DFT results

At the r²SCAN level, monoclinic ordered Ta0.5Nb1.5AsN in No. 8 shows an average distance from the N site to its 6 nearest neighbors of 2.300 Å.